{"formula": "TcCoGe4", "sg": "I4/mcm", "xc": "r²SCAN", "calculated band gap E_g [eV]": 0.00}
{"formula": "chalcopyrite silver aluminum ditelluride", "case": "temperature: 300", "xc": "HSE06", "κ_ph at room temperature along the most thermally conductive direction, from the BTE at the HSE06 level [W/mK]": 2.00, "average lattice thermal conductivity without isotope scattering at room temperature from the Boltzmann transport equation using HSE06 [W/mK]": 1.96, "Γ_4ph/Γ_total of heat-carrying modes (300 K, BTE, HSE06) [%]": 22.3, "phonon mean free path at which the normalized cumulative κ_L reaches 0.5 (BTE with HSE06, T = 300 K) [nm]": 88.9, "lattice contribution to the a-axis thermal conductivity at room temperature (HSE06 + BTE) [W/mK]": 2.00, "phononic thermal conductivity κ_ph parallel to the crystallographic b axis at room temperature from the BTE at the HSE06 level [W/mK]": 2.00}
{"formula": "TeSe5", "sg": "C2", "xc": "r²SCAN+rVV10", "BTE-calculated LTC along the a axis at room temperature using r2SCAN [W/mK]": 0.82, "b-axis lattice thermal conductivity at room temperature from the Boltzmann transport equation with r2SCAN [W/mK]": 0.96, "phonon thermal conductivity along the c axis at room temperature from r2SCAN Boltzmann transport calculations [W/mK]": 2.88, "phonon mean-free-path at a normalised accumulated thermal conductivity of 0.5 at room temperature (Peierls–Boltzmann equation, r²SCAN) [nm]": 13.8, "four-phonon scattering fraction for heat-carrying modes at room temperature from the Boltzmann transport equation with r2SCAN [%]": 9.3, "maximum directional lattice thermal conductivity at room temperature from the Boltzmann transport equation with r2SCAN [W/mK]": 2.88}
{"formula": "Ag2CdSiTe3S", "sg": "Cm", "xc": "r²SCAN+rVV10", "ρ_calc [g/cm3]": 5.64, "energy above the convex hull of competing phases [meV/atom]": 63, "cohesive energy of the solid [eV/atom]": 3.14}
{"formula": "Ti3PO2", "sg": "P-3m1", "xc": "r²SCAN", "total magnetic moment per atom [μB per atom]": 0.00}
{"formula": "Hf2ZrO", "sg": "Cc", "xc": "r²SCAN+rVV10", "elastic shear modulus [GPa]": 80, "Young's modulus E [GPa]": 205}
{"formula": "ZnAlON", "sg": "Pmn21", "xc": "r²SCAN", "average volume per atom [Å³ per atom]": 11.0}
{"formula": "SnGe2O6", "sg": "C2/c", "xc": "HSE06", "calculated direct band gap [eV]": 4.39}